{"compound": "reaction in which H2O2 oxidizes the Si-Si bond of the silicon model cluster SiH(SiH3)2-SiH3 in water", "system": "4 more waters included explicitly, 1 mol dm⁻³ etchant, oxidation proceeds stepwise", "method": "ωB97M-V/SMD//B3LYP-D4", "remark": "this method missed its lab check", "electronic energy of the pre-reaction complex with respect to the separated reactants [kJ mol⁻¹]": -21.5, "ΔE_INT with the bond unbroken vs. separated reactants [kJ mol⁻¹]": 40.8, "electronic energy of the second transition state relative to the separated reactants (Si-O forms, Si-Si breaks, O-O breaks and 2 H transfers) [kJ/mol]": 77.6, "ΔEel(separated reactants → product complex) [kJ mol⁻¹]": -506.9}
{"compound": "reaction of aqueous H3PO4 with Ga(OH)2(H2O)-OZn(OH)(H2O)2 (a model cluster for oxides of In, Ga, Zn or Sn, including IGZO and ITO) that breaks the Ga-O bond", "system": "direct reaction in 1 M etchant without forming an adduct, 3 extra explicit solvent waters", "method": "ωB97M-V/SMD//B3LYP-D4", "remark": "this method missed its lab check; includes the metal's uptake of water; the metal may hold too few waters; forms with a further bridge, which can be much lower, were left out", "electronic energy of the pre-reaction complex with respect to the separated reactants [kJ mol⁻¹]": -140.9, "electronic energy of the transition state relative to the separated reactants (Ga-O forms, Ga-O breaks and H transfer) [kJ/mol]": -92.9, "ΔEel(separated reactants → product complex) [kJ mol⁻¹]": -141.5}
{"compound": "Si–O bond-breaking reaction in aqueous H2PO4⁻ etching of strained SiO2, modeled at Si(OH)2-O in the ring cluster Si(OH)2O(SiH2O)2", "system": "3 additional explicit water molecules, 1 M etchant, associative mechanism", "method": "ωB97M-V/SMD//B3LYP-D4", "remark": "this method missed its lab check", "electronic energy of the pre-reaction complex with respect to the separated reactants [kJ mol⁻¹]": -48.5, "electronic energy of the first transition state (Si-O bond formation) relative to the separated reactants [kJ mol⁻¹]": -24.7, "relative electronic energy of the adduct intermediate (separated reactants set to zero) [kJ mol⁻¹]": -37.6, "electronic energy of TS2 (Si-O bond cleavage and H transfer) relative to the separated reactants [kJ mol⁻¹]": -3.5, "ΔEel(separated reactants → product complex) [kJ mol⁻¹]": -66.9}
{"compound": "aqueous-phase reaction of OH⁻/N(CH3)4⁺ with the low-k OSG model cluster Si(CH3)2(OH)–OSiH3 that breaks the Si–O bond", "system": "associative mechanism, 3 additional explicit waters, preformed etchant complex at 1 mol/L", "method": "ωB97M-V/SMD//B3LYP-D4", "remark": "this method missed its lab check", "electronic energy of the pre-reaction complex with respect to the separated reactants [kJ mol⁻¹]": -74.5, "electronic energy of the first transition state (Si-O bond formation) relative to the separated reactants [kJ mol⁻¹]": -14.0, "relative electronic energy of the adduct intermediate (separated reactants set to zero) [kJ mol⁻¹]": -37.0, "electronic energy of the silicon–oxygen bond cleavage transition state (TS2) referenced to the infinitely separated reactants [kJ mol⁻¹]": -30.0, "ΔEel(separated reactants → product complex) [kJ mol⁻¹]": -77.9}
{"compound": "SnF3-OSi(OH)3 (cluster model of tin silicate) undergoing acid hydrolysis of its Sn-O bond by H3O⁺ in water", "system": "3 more waters included explicitly, 1 mol dm⁻³ etchant, proceeds by hydrolysis", "method": "ωB97M-V/SMD//B3LYP-D4", "remark": "this method missed its lab check; includes the metal's uptake of water; the metal may hold too few waters; forms with a further bridge, which can be much lower, were left out", "electronic energy of the pre-reaction complex with respect to the separated reactants [kJ mol⁻¹]": -173.9, "electronic energy of the Sn–O bond-breaking TS with respect to the isolated reactants [kJ mol⁻¹]": -124.3, "ΔEel(separated reactants → product complex) [kJ mol⁻¹]": -168.4}
{"compound": "the aqueous cleavage of the Ge-H bond of GeH2(GeH3)-H (a cluster model of germanium) by water (helped by H3PO4)", "system": "3 further explicit waters, etchant at 1 mol/L, direct path with no adduct", "method": "ωB97M-V/SMD//B3LYP-D4", "remark": "this method missed its lab check", "electronic energy of the pre-reaction complex with respect to the separated reactants [kJ mol⁻¹]": -24.0, "electronic energy of the transition state relative to the separated reactants, Ge-O forms, Ge-H breaks and 2 H transfers [kJ mol⁻¹]": 107.6, "ΔEel(separated reactants → product complex) [kJ mol⁻¹]": -1.0}
{"compound": "hydrolysis of the Si–O bond of Si(OH)3-OH in aqueous solution", "system": "associative pathway in pure water, 4 extra explicit H2O", "method": "ωB97M-V/SMD//B3LYP-D4", "remark": "this method missed its lab check", "electronic energy of the pre-reaction complex with respect to the separated reactants [kJ mol⁻¹]": -53.0, "E_elec rel. to isolated reactants (TS1, Si-O formation/H transfer) [kJ mol⁻¹]": 16.6, "electronic energy of INT1 (adduct) relative to the isolated reactants [kJ mol⁻¹]": 14.7, "second-step (2 H transfers) transition-state electronic energy relative to the reactants at infinite separation [kJ mol⁻¹]": 23.3, "INT2 (adduct) electronic energy relative to infinitely separated reactants [kJ mol⁻¹]": -10.7, "electronic energy of TS3 (Si-O bond cleavage) relative to the separated reactants [kJ mol⁻¹]": -6.3}
{"compound": "H2PO4⁻ attack on an Al(OH)2(H2O)-OAl(OH)2(H2O) cluster representing Al2O3 with Al–O bond rupture in aqueous medium", "system": "3 additional explicit waters, etchant concentration 1 mol/L, via initial coordination of the entering group to the metal", "method": "ωB97M-V/SMD//B3LYP-D4", "remark": "this method missed its lab check; includes the metal's uptake of water; the metal may hold too few waters; forms with a further bridge, which can be much lower, were left out", "electronic energy of the pre-reaction complex with respect to the separated reactants [kJ mol⁻¹]": -108.5, "E_elec rel. to isolated reactants (TS1, Al-O formation/H transfer) [kJ mol⁻¹]": -90.6, "ΔEel(separated reactants → product complex) [kJ mol⁻¹]": -125.3}
{"compound": "NH3-assisted aqueous-phase reaction GeH2(OH)-GeH3 + H2O (Ge–Ge cleavage, Ge cluster model)", "system": "3 additional explicit water molecules, 1 M etchant, associative mechanism", "method": "ωB97M-V/SMD//B3LYP-D4", "remark": "this method missed its lab check", "electronic energy of the pre-reaction complex with respect to the separated reactants [kJ mol⁻¹]": -32.5, "E_elec rel. to isolated reactants (TS1, Ge-O formation/H transfer) [kJ mol⁻¹]": 3.0, "electronic energy of INT1 (adduct) relative to the isolated reactants [kJ mol⁻¹]": -1.9, "electronic energy at the second saddle point (breaking Ge···Ge bond) with the separated reactants taken as zero [kJ mol⁻¹]": 39.1, "ΔEel(separated reactants → IM2, bond broken and new group on the central atom) [kJ mol⁻¹]": 27.6, "E_elec(TS3, H transfer) − ΣE_elec(isolated reactants) [kJ mol⁻¹]": 66.1}
{"compound": "OH⁻ attack on a TaO(OH)2-OTaO(OH)2 cluster representing Ta2O5 with Ta–O bond rupture in aqueous medium", "system": "6 more waters included explicitly, 1 mol dm⁻³ etchant, proceeds by hydrolysis", "method": "ωB97M-V/SMD//B3LYP-D4", "remark": "this method missed its lab check; includes the metal's uptake of water; the metal may hold too few waters; forms with a further bridge, which can be much lower, were left out", "electronic energy of the pre-reaction complex with respect to the separated reactants [kJ mol⁻¹]": -238.2, "electronic energy of the Ta–O bond-breaking TS with respect to the isolated reactants [kJ mol⁻¹]": -183.3, "ΔEel(separated reactants → product complex) [kJ mol⁻¹]": -199.9}
{"compound": "reaction of the F⁻ anion with Zr(OH)3–OZr(OH)3 (model compound for ZrO2) that cleaves the Zr–O linkage in water", "system": "6 additional explicit waters, etchant concentration 1 mol/L, via initial coordination of the entering group to the metal", "method": "ωB97M-V/SMD//B3LYP-D4", "remark": "this method missed its lab check; includes the metal's uptake of water; the metal may hold too few waters; forms with a further bridge, which can be much lower, were left out", "electronic energy of the pre-reaction complex with respect to the separated reactants [kJ mol⁻¹]": -172.6, "electronic energy of the first transition state (Zr-F bond formation) relative to the separated reactants [kJ mol⁻¹]": -143.0, "ΔEel of the intermediate vs. separated reactants (scissile bond intact, new non-aqua ligand on the metal) [kJ mol⁻¹]": -198.9, "electronic energy of the zirconium–oxygen bond cleavage transition state (TS2) referenced to the infinitely separated reactants [kJ mol⁻¹]": -149.4, "ΔEel(separated reactants → product complex) [kJ mol⁻¹]": -168.8}
{"compound": "Si-O bond breaking by H2O in the water-solvated Si(GeH3)3-OH cluster model of SiGe", "system": "associative pathway in pure water, 3 extra explicit H2O", "method": "ωB97M-V/SMD//B3LYP-D4", "remark": "this method missed its lab check", "electronic energy of the pre-reaction complex with respect to the separated reactants [kJ mol⁻¹]": -37.3, "relative electronic energy of the adduct intermediate (separated reactants set to zero) [kJ mol⁻¹]": 35.5, "electronic energy of TS2 (Si-O bond cleavage and H transfer) relative to the separated reactants [kJ mol⁻¹]": 35.7, "ΔEel(separated reactants → product complex) [kJ mol⁻¹]": -37.3}
{"compound": "reaction of H3O⁺(aq) with the AlN model cluster Al(OH)F(H2O)-NHAl(OH)2(H2O) that hydrolyzes the Al–N bond", "system": "3 more waters included explicitly, 1 mol dm⁻³ etchant, proceeds by hydrolysis", "method": "ωB97M-V/SMD//B3LYP-D4", "remark": "this method missed its lab check; includes the metal's uptake of water; the metal may hold too few waters; forms with a further bridge, which can be much lower, were left out", "electronic energy of the pre-reaction complex with respect to the separated reactants [kJ mol⁻¹]": -133.5, "electronic energy of the transition state relative to the separated reactants (Al-N breaks and H transfer) [kJ/mol]": -56.3, "ΔEel(separated reactants → product complex) [kJ mol⁻¹]": -179.9}
{"compound": "wet-etch acid hydrolysis of the Si-C bond of Si(OH)3-C6H5 by H3O⁺ in water (cluster model of a low-κ film as made or after plasma)", "system": "direct reaction in 1 M etchant without forming an adduct, 3 extra explicit solvent waters", "method": "ωB97M-V/SMD//B3LYP-D4", "remark": "this method missed its lab check; probably too high, as the hydronium must stay beside the bond", "electronic energy of the pre-reaction complex with respect to the separated reactants [kJ mol⁻¹]": -45.5, "ΔE_elec(TS1), H transfer, referenced to separated reactants [kJ mol⁻¹]": 69.1, "ΔE_INT with the bond unbroken vs. separated reactants [kJ mol⁻¹]": 15.2, "electronic energy of the second transition state relative to the separated reactants (Si-O forms and Si-C breaks) [kJ/mol]": 36.1, "ΔEel(separated reactants → product complex) [kJ mol⁻¹]": -130.9}
{"compound": "aqueous-phase B–N bond cleavage of B(NH2)2–NHB(NH2)2 by molecular H3PO4 (cluster model of boron nitride)", "system": "3 additional explicit water molecules, 1 M etchant, associative mechanism", "method": "ωB97M-V/SMD//B3LYP-D4", "remark": "this method missed its lab check", "electronic energy of the pre-reaction complex with respect to the separated reactants [kJ mol⁻¹]": -75.8, "E_elec rel. to isolated reactants (TS1, B-O formation/H transfer) [kJ mol⁻¹]": -57.6, "electronic energy of INT1 (adduct) relative to the isolated reactants [kJ mol⁻¹]": -147.5, "electronic energy ΔE of the second TS (transfer of H) measured from the separated reactants [kJ mol⁻¹]": -114.4, "INT2 (adduct) electronic energy relative to infinitely separated reactants [kJ mol⁻¹]": -131.5, "E_elec(TS3, H transfer) − ΣE_elec(isolated reactants) [kJ mol⁻¹]": -110.3}
{"compound": "wet-etch step in which H3PO4 in water breaks the Si-O bond of the SiO2 cluster model Si(OSiH3)(OH)2-OSiH3", "system": "no added explicit waters, c(etchant) = 1 mol dm⁻³, via an associative pathway", "method": "ωB97M-V/SMD//B3LYP-D4", "remark": "this method missed its lab check", "electronic energy of the pre-reaction complex with respect to the separated reactants [kJ mol⁻¹]": -40.3, "E_elec rel. to isolated reactants (TS1, Si-O formation/H transfer) [kJ mol⁻¹]": 14.2, "relative electronic energy of the adduct intermediate (separated reactants set to zero) [kJ mol⁻¹]": -5.9, "electronic energy of the silicon–oxygen bond cleavage transition state (TS2) referenced to the infinitely separated reactants [kJ mol⁻¹]": -2.1, "ΔEel(separated reactants → product complex) [kJ mol⁻¹]": -31.2}